Calculations on the band of the O-H stretch of OH bonded to Al and Hf (the lower in wavenumber of 2 such; one mode per cell) at the reacting site after the step O-H* + HfCl4 → O-HfCl3* + HCl on hydroxylated α-Al2O3(1-102), with 4.1 terminal OH and 4.1 bridging OH per nm² (1.2 nm² cell) with rev-vdW-DF2 (remark: the product may have lower forms) yield a mean length of the stretching bonds of 0.980 Å.
Calculations on a Si atom (bonded to 1 H at 1.74 Å and 4 C at 1.89 to 1.95 Å; bonded to the added H; 4.7 Å into the 4H-SiC from the interface) at interstitial H (charge -1; 5.5 Å into the 4H-SiC from the interface) in a stack of 4H-SiC(1-100) with an overlayer of SiO2 with HSE06 ΔSCF (remark: atoms' shifts narrowly missed their lab check; one small model of the interface; the frozen core made Si's shifts 12% too large in test molecules) yield a core-level Si 2p binding-energy shift (relative to the same atom without the defect) of -0.63 eV.
Calculations on the aqueous conversion of [Ti(C6H6O7)(OH)(H2O)2]⁺ (distorted octahedral, singlet, ligand bound by 1 alcohol O and 2 carboxyl O, protonated at carboxyl O ×2) to [Ti(C6H7O7)(OH)2(H2O)2]⁺ (octahedral, singlet, ligand bound by 1 alcohol OH and 1 carboxyl O, protonated at carboxyl O ×2 and coordinated alcohol O) (balanced by liquid water; ligand, in any protonation state: citrate) with r2SCAN-D4/SMD//B3LYP-D4 with no outer waters (remark: not checked against measurements) yield a standard Gibbs energy change at 25 °C of 16.5 kJ/mol.
Calculations on the polar Pca2₁ phase of ZrO2 with 12.5 cat.% Sc and compensating vacancies on 3.12% of O sites (film orientation (001), biaxial strain +2%, alloy model: one Zr28Sc4O62 SQS, domain state: single, tensor axes: 1 = long axis, 3 = P direction from the fluorite reference) with LDA (remark: not checked against measurements) yield a piezoelectric constant d33,f of a clamped film (along its normal) of -3.99 pm/V.
With HISS, we obtain for a Si monovacancy in zircon-type ZrSiO4 (total magnetic moment 0 μB for q = -2 and 1 μB for q = -3, metastable configuration at q = -2) (remark: one charge is never the lowest (negative U)) a mass-weighted displacement ΔQ between the charge states (-2/-3) of 6.40 amu^½ Å and a largest displacement of an atom between the charge states (-2/-3) of 1.20 Å.
Calculations on gaseous MnCp(CO)2(N2) (name: dicarbonyl(cyclopentadienyl)(dinitrogen)manganese) with G0W0@ωB97X-D3(BJ)//ωB97X-D3(BJ) (remark: not checked against measurements) yield a binding energy of occupied level 1 (counted from the highest, with levels of like energy grouped) of 7.4 eV, a binding energy of occupied level 2 (counted from the highest, with levels of like energy grouped) of 7.7 eV, a binding energy of occupied level 3 (counted from the highest, with levels of like energy grouped) of 7.9 eV, a binding energy of occupied level 4 (counted from the highest, with levels of like energy grouped) of 9.7 eV, a binding energy of occupied level 5 (counted from the highest, with levels of like energy grouped) of 13.1 eV and a binding energy of occupied level 6 (counted from the highest, with levels of like energy grouped) of 13.5 eV.
With r2SCAN ΔSCF, we obtain for N on O's site next to Sn on Hf's site in monoclinic HfO2 (space group P21/c) (charge +1, on the O site with 3 Hf at 2.04 to 2.14 Å, atom: Sn with 6 O at 2.05 to 2.53 Å and 1 N at 2.11 Å, part of the defect) (remark: such values missed their lab check, which had only other elements) a core-level Sn 3d binding-energy shift (relative to Sn on Hf's site at charge 0) of -0.11 eV, an initial-state part of the Sn 3d shift (relative to Sn on Hf's site at charge 0) of -0.01 eV and a final-state (screening) part of the Sn 3d shift (relative to Sn on Hf's site at charge 0) of -0.10 eV.
Calculations on the SiF3-N(SiH3)2 + H2O reaction in aqueous solution (Si–N cleavage, silicon nitride cluster model) (neat H₂O, associative path, 6 added explicit H₂O) with ωB97M-V/C-PCM//B3LYP-D4 (remark: this method missed its lab check; the vibrations don't confirm a saddle) yield a Gibbs energy of the first transition state relative to the separated reactants (Si-O forms, 25 °C) of 36.3 kJ/mol.
With HSE06 on r2SCAN geometries, we obtain for a Ga atom (bonded to 5 O at 1.86 to 2.16 Å) in amorphous indium gallium zinc oxide with an atomic ratio of In:Ga:Zn = 3:2:1 (melt-quench model no. 8, without defects) (remark: such values missed their lab check; a learned potential made the glass) a quadrupole coupling C_Q of ⁷¹Ga of -18.4 MHz.
Calculations on Pd incorporated on the Si sublattice in zinc-blende SiGe (an ordered alloy, charge -1, spin 1/2, about C1 symmetry, nucleus: Ge with 3 Si at 2.36 to 2.40 Å and 1 Pd at 2.39 Å, 2.39 Å from the atom with the most spin) with DD-PBE0 on HSE06 geometries (remark: not the lowest state that a search found; the ground state is unsure; sensitive to the k-mesh) yield a net spin on the atom (in its Voronoi cell) of 0.090 electrons.
Calculations on the reaction HI(g) → I(surface) + 1/2 H2(g) on Si(100)-p(2×2) + 10.2 I/nm², adsorbed on the bare buckled-dimer surface (1.18 nm² slab cell) with rev-vdW-DF2//r2SCAN+rVV10 (remark: r2SCAN+rVV10 missed its lab check on metals; a rebuilt layer, which a real surface needn't reach) yield a mean reaction energy (from zero up to this coverage) of -1.18 eV.
With binary-encounter-Bethe (BEB) theory on Hartree-Fock orbitals with an ωB97M-V threshold, we obtain for gaseous AlMe(NEtMe) (name: (ethylmethylamido)(methyl)aluminium) (remark: this method missed its lab check) a peak total electron-impact ionization cross section of 16.7 Å².
Calculations on an O atom (bonded to 2 Ga and 1 Zn; 3.19 Å from the defect) at interstitial H (charge +1; as a hydroxyl; nearest metals Zn at 2.4 Å, Ga at 2.6 Å, In at 2.7 Å, Ga at 2.9 Å and Ga at 3.3 Å) in amorphous indium gallium zinc oxide with an atomic ratio of In:Ga:Zn = 1:4:1 with r2SCAN (remark: such values missed their lab check; a learned potential made the glass) yield a quadrupole coupling C_Q of ¹⁷O of 5.41 MHz and a field-gradient asymmetry η of 0.49.
Calculations on 2H-phase MoS2 (P63/mmc) with 2.08% Te-for-S substitution (dopant concentration 7.7×10²⁰ cm⁻³) (ordered uncharged dopants in a bulk layered crystal, r2SCAN+rVV10-optimized lattice of the undoped material, spin-orbit effects ignored) with r2SCAN on r2SCAN+rVV10 geometries (remark: not checked against measurements) yield a band velocity relative to the undoped band's (corrected for the array's band folding, conduction band, at the level that one electron per dopant would reach) of 1.07, a spectral weight kept by the unfolded band (conduction band, at the level that one electron per dopant would reach) of 92 %, a share of the band on Te (conduction band, at the level that one electron per dopant would reach) of 1.0 % and a share of the band on the replaced atom before doping (conduction band, at the level that one electron per dopant would reach) of 0.6 %.
With r2SCAN+rVV10, we obtain for silicon-doped Hf0.75Zr0.25O2, orthorhombic, space group Pbcn (No. 60), 3.12% cation-site doping (σ = 0, single SQS configuration, Hf23Zr8SiO64) (remark: not checked against measurements) an energy relative to the polar Pca21 phase of 54.4 meV per formula unit.
Calculations on Ru interface diffusion at the Mo(110) ∥ TiN(111) CSL interface (Ti termination) (domain-matched at 14:13 surface unit cells, 0.8° twist, TiN carrying strains of 0.2% and -2.7%) with r2SCAN (remark: this method missed its lab check; an idealized interface) yield an energy of the substitutional Ru above the most stable state of Ru there of 0.00 eV, an energy of the pair of substitutional Ru and a vacancy on Mo sites above the most stable state of Ru there of 2.58 eV and an energy of the Ru interstitial or interstitialcy above the most stable state of Ru there of 3.81 eV.